First-principles data

compound & symmetry & functional & result \\
\hline
PbCm2S4 & I-42d & HSE06 hybrid DFT & calculated least direct gap 3.00 eV; density 8.66 g/cm³; energy above competing phases 39 meV/atom \\
Ac2Be2O5 & C2/c & HSE06 hybrid DFT & calculated least direct gap 5.82 eV; calculated band gap with spin-orbit coupling 5.79 eV \\